Simulation summary

compound	case	functional	remark	result
β-Si$_3$N$_4$(0001) surface with 6.0 Cl atoms and 6.0 NH groups per nm²	reaction N-H* + HfCl4 → N-HfCl3* + HCl, surface cell area 1.50 nm²	r2SCAN+rVV10	-	q$_{Bader}$ of the reacting H atom at the transition state 0.37 e; q$_{Bader}$ of the reacting Hf atom at the transition state 2.43 e; q$_{Bader}$ of the reacting Cl atom at the transition state -0.38 e
model Ru native oxide: disordered RuO$_2$ overlayer on Ru(0001), 3.8 OH per nm²	reaction O-H* + Ta(NMe2)5 → O-Ta(NMe2)4* + HNMe2 (Ta(NMe2)5 = pentakis(dimethylamido)tantalum), surface cell area 1.57 nm²	r2SCAN+rVV10	a structure isn't fully relaxed; one patch of a glass that a learned potential made	q$_{Bader}$ of the reacting H atom at the transition state 0.57 e; q$_{Bader}$ of the reacting Ta atom at the transition state 2.73 e; q$_{Bader}$ of the reacting N atom at the transition state -1.21 e